{"formula": "antiperovskite NSbSr₃", "sg": "Pm3̄m", "case": "gap: G0W0, wavelength: 193, thickness: 500", "xc": "r²SCAN", "calculated Kane energy of the transition across the least direct gap [eV]": 0.46}
{"formula": "MnO₆PdTe", "sg": "P3̄1c", "case": "gap: HSE06, wavelength: 589, thickness: 200", "xc": "r2SCAN+U", "calculated Kane energy of the transition across the least direct gap [eV]": 0.14}
{"formula": "SrCaMnO4", "sg": "I4mm", "xc": "r2SCAN+U", "calculated Kane energy of the transition across the least direct gap [eV]": 0.00, "calculated height of the onset of absorption above the band gap [eV]": 0.26, "birefringence at 589 nm": 0.061, "refractive index at 589 nm": 2.64}
{"formula": "Cd₂O₄Si", "sg": "R3̄", "case": "gap: HSE06, wavelength: 589, thickness: 500", "xc": "r²SCAN", "calculated Kane energy of the transition across the least direct gap [eV]": 0.00}